{"compound": "Co1 F6 Pt1", "space_group": "R-3", "system": "Ni(Co) center, 1 of 4 replaced", "method": "PBEsol+DMFT", "largest lasting moment of a d shell in the paramagnet [μB]": 2.893, "largest instantaneous moment of a d shell [μB]": 2.915}
{"compound": "bunsenite (NiO)", "system": "Au(Ni) center, 6.25% Au doping", "method": "PBEsol+DMFT", "remark": "not the ground state", "largest lasting moment of a d shell in the paramagnet [μB]": 1.895, "largest instantaneous moment of a d shell [μB]": 1.921}
{"compound": "Cu1 La1 O3", "space_group": "R-3c", "method": "PBEsol+DMFT", "largest lasting moment of a d shell in the paramagnet [μB]": 0.104, "largest instantaneous moment of a d shell [μB]": 0.941}
{"compound": "Mn3 Ni2 Pd2", "space_group": "Fmm2", "method": "PBEsol+DMFT", "largest lasting moment of a d shell in the paramagnet [μB]": 3.566, "largest instantaneous moment of a d shell [μB]": 3.717}
{"compound": "VSiTe", "space_group": "P4/nmm", "system": "sheet, 1 layer", "method": "PBEsol+DMFT", "largest lasting moment of a d shell in the paramagnet [μB]": 0.299, "largest instantaneous moment of a d shell [μB]": 1.896, "mass enhancement of the quasiparticles": 1.313}
{"compound": "N6 Nb5 Zr1", "space_group": "R32", "method": "PBEsol+DMFT", "largest lasting moment of a d shell in the paramagnet [μB]": 0.088, "largest instantaneous moment of a d shell [μB]": 1.572}
{"compound": "Fe5 Ir4", "space_group": "I4/mmm", "method": "PBEsol+DMFT", "remark": "not the ground state", "largest lasting moment of a d shell in the paramagnet [μB]": 1.685, "largest instantaneous moment of a d shell [μB]": 2.378, "mass enhancement of the quasiparticles": 3.289}
{"compound": "Pt2 Si3 Ti3", "space_group": "Cmcm", "system": "Ta(Ti) center (15-fold site), 1 of 18 replaced", "method": "PBEsol+DMFT", "largest lasting moment of a d shell in the paramagnet [μB]": 0.170, "largest instantaneous moment of a d shell [μB]": 1.638}
{"compound": "WAl5", "space_group": "P6322", "system": "Fe substituting for W, 1 in 6", "method": "PBEsol+DMFT", "largest lasting moment of a d shell in the paramagnet [μB]": 0.370, "largest instantaneous moment of a d shell [μB]": 1.785}
{"compound": "Ag1 Co4 Hf1", "space_group": "F-43m", "method": "PBEsol+DMFT", "largest lasting moment of a d shell in the paramagnet [μB]": 0.607, "largest instantaneous moment of a d shell [μB]": 1.541}
{"compound": "NaBaCoH6", "space_group": "F-43m", "method": "PBEsol+DMFT", "largest lasting moment of a d shell in the paramagnet [μB]": 0.019, "largest instantaneous moment of a d shell [μB]": 1.187}
{"compound": "Ga5 Hf2 Mo1", "space_group": "I4/mmm", "system": "neutral V(Mo) center, supercell size: 32 atoms", "method": "PBEsol+DMFT", "largest lasting moment of a d shell in the paramagnet [μB]": 0.175, "largest instantaneous moment of a d shell [μB]": 1.727}
{"compound": "Ag2 Co3", "space_group": "P3m1", "system": "Pd(Ag) center (site 3 of 4), 25% Pd doping", "method": "PBEsol+DMFT", "largest lasting moment of a d shell in the paramagnet [μB]": 1.635, "largest instantaneous moment of a d shell [μB]": 1.879}
{"compound": "Cr1 Mn2 Si1", "space_group": "Fm-3m", "system": "(110) facet, t_film = 7.8 Å", "method": "PBEsol+DMFT", "largest lasting moment of a d shell in the paramagnet [μB]": 1.271, "largest instantaneous moment of a d shell [μB]": 2.357, "mass enhancement of the quasiparticles": 2.005}
{"compound": "Co3 Sc4 Zn1", "space_group": "P4/mmm", "system": "Cd(Zn) center, 1 of 4 replaced", "method": "PBEsol+DMFT", "largest lasting moment of a d shell in the paramagnet [μB]": 0.300, "largest instantaneous moment of a d shell [μB]": 1.451}
{"compound": "Ge2 Mg1 Ru2", "space_group": "I4/mmm", "system": "(100) facet, t_film = 4.2 Å", "method": "PBEsol+DMFT", "largest lasting moment of a d shell in the paramagnet [μB]": 0.323, "largest instantaneous moment of a d shell [μB]": 1.514, "mass enhancement of the quasiparticles": 1.389}
{"compound": "La1 O3 V1", "system": "slab model of the (100) surface, ≈8 Å thick, O → S substitution at the outermost O sites", "method": "PBEsol+DMFT", "largest lasting moment of a d shell in the paramagnet [μB]": 1.870, "largest instantaneous moment of a d shell [μB]": 2.167}
{"compound": "B1 Fe1", "space_group": "I41/amd", "method": "PBEsol+DMFT", "largest lasting moment of a d shell in the paramagnet [μB]": 1.080, "largest instantaneous moment of a d shell [μB]": 1.962, "mass enhancement of the quasiparticles": 2.962}
{"compound": "Hf3 N8 Ti1 Zr4", "space_group": "Cm", "system": "neutral V(N) center (site 8 of 8), supercell size: 48 atoms", "method": "PBEsol+DMFT", "largest lasting moment of a d shell in the paramagnet [μB]": 0.095, "largest instantaneous moment of a d shell [μB]": 1.415}
{"compound": "Co2 Pd1 Sc3", "space_group": "P4/mmm", "system": "(110) facet, t_film = 8.9 Å", "method": "PBEsol+DMFT", "largest lasting moment of a d shell in the paramagnet [μB]": 0.352, "largest instantaneous moment of a d shell [μB]": 1.453, "mass enhancement of the quasiparticles": 1.325}
{"compound": "Heusler-type Mn3Si", "system": "Ir(Mn) center (next to 8 Mn), 16.7% Ir doping", "method": "PBEsol+DMFT", "largest lasting moment of a d shell in the paramagnet [μB]": 1.403, "largest instantaneous moment of a d shell [μB]": 2.351}
{"compound": "As1 Mn1 Ru2", "space_group": "Fm-3m", "system": "(110) facet, t_film = 6.3 Å", "method": "PBEsol+DMFT", "largest lasting moment of a d shell in the paramagnet [μB]": 3.774, "largest instantaneous moment of a d shell [μB]": 3.898}
{"compound": "SrNi2Si2N", "space_group": "I4/mmm", "system": "(100) surface, 3.8 Å film", "method": "PBEsol+DMFT", "largest lasting moment of a d shell in the paramagnet [μB]": 0.044, "largest instantaneous moment of a d shell [μB]": 0.945, "mass enhancement of the quasiparticles": 1.109}
{"compound": "Ca2 Mo1 O6 Sc1", "space_group": "C2/m", "method": "PBEsol+DMFT", "largest lasting moment of a d shell in the paramagnet [μB]": 0.771, "largest instantaneous moment of a d shell [μB]": 1.641}
{"compound": "Co2 Fe3", "space_group": "I4/mmm", "system": "(001) facet, t_film = 14.1 Å", "method": "PBEsol+DMFT", "largest lasting moment of a d shell in the paramagnet [μB]": 2.747, "largest instantaneous moment of a d shell [μB]": 2.893}
{"compound": "Sc2FeS4", "space_group": "I41/amd", "method": "PBEsol+DMFT", "largest lasting moment of a d shell in the paramagnet [μB]": 3.369, "largest instantaneous moment of a d shell [μB]": 3.442}
{"compound": "Se10 Sn3 V2", "space_group": "C2/m", "system": "free-standing 2D crystal, layer count 1", "method": "PBEsol+DMFT", "largest lasting moment of a d shell in the paramagnet [μB]": 1.133, "largest instantaneous moment of a d shell [μB]": 2.012, "mass enhancement of the quasiparticles": 2.054}
{"compound": "In1 Nb1 O4", "space_group": "P2/c", "method": "PBEsol+DMFT", "largest lasting moment of a d shell in the paramagnet [μB]": 0.033, "largest instantaneous moment of a d shell [μB]": 1.355}
{"compound": "Cd1 Ge1 Rh4 Zn2", "space_group": "P4/mmm", "method": "PBEsol+DMFT", "largest lasting moment of a d shell in the paramagnet [μB]": 0.053, "largest instantaneous moment of a d shell [μB]": 1.101, "mass enhancement of the quasiparticles": 1.140}
{"compound": "Ni4Zn", "space_group": "I4/m", "system": "(110) surface, 11.7 Å film", "method": "PBEsol+DMFT", "largest lasting moment of a d shell in the paramagnet [μB]": 0.546, "largest instantaneous moment of a d shell [μB]": 1.004, "mass enhancement of the quasiparticles": 2.301}
{"compound": "Mo1 S1 Se3 W1", "space_group": "Pmm2", "method": "PBEsol+DMFT", "largest lasting moment of a d shell in the paramagnet [μB]": 0.067, "largest instantaneous moment of a d shell [μB]": 1.750}
{"compound": "Ba4 Fe3 O12 Pb1", "space_group": "Im-3m", "system": "Ca(Ba) center, 1 of 8 replaced", "method": "PBEsol+DMFT", "largest lasting moment of a d shell in the paramagnet [μB]": 3.794, "largest instantaneous moment of a d shell [μB]": 3.949}